Computed values

According to r²SCAN, KIO3 (Pc) has an electronic permittivity of 3.23, a lowest optical vibration at Γ of 42 cm⁻¹, a highest vibration at Γ, with the longitudinal shift of 814 cm⁻¹ and a mean frequency of the polar vibrations of 81 cm⁻¹. According to GGA-PBEsol, rocksalt PbTe (Fm3̄m, no. 225) has an electronic permittivity of 30.36, a lowest optical vibration at Γ of 45 cm⁻¹, a highest vibration at Γ, with the longitudinal shift of 112 cm⁻¹, a mean Born charge of Pb of 5.89 e and a largest principal refractive index of 5.51. Experimentally, it has an electronic permittivity of 33 (cubic). According to r²SCAN, Sr₂PbMoO₆ (C2/m, no. 12) has an electronic permittivity of 6.27, a lowest optical vibration at Γ of -75 cm⁻¹ and a highest vibration at Γ, with the longitudinal shift of 747 cm⁻¹. At the r²SCAN level, CuScS₂ (P3m1, no. 156) shows an electronic permittivity of 9.34, a lowest optical vibration at Γ of 100 cm⁻¹, a highest vibration at Γ, with the longitudinal shift of 396 cm⁻¹ and a mean frequency of the polar vibrations of 193 cm⁻¹. According to r²SCAN, HgMoO₄ (C2/c, no. 15) has an electronic permittivity of 5.02. At the r²SCAN level, TlLaBrCl₃ (Pmc2₁, no. 26) shows an electronic permittivity of 4.15. At the r²SCAN level, ZnInGaSe4 (I-4) shows an electronic permittivity of 6.83, a lowest optical vibration at Γ of 73 cm⁻¹ and a highest vibration at Γ, with the longitudinal shift of 267 cm⁻¹. At the r²SCAN level, Na3SeF (Pm-3m) shows an electronic permittivity of 3.33, a lowest optical vibration at Γ of 108 cm⁻¹, a highest vibration at Γ, with the longitudinal shift of 362 cm⁻¹ and a mean frequency of the polar vibrations of 119 cm⁻¹.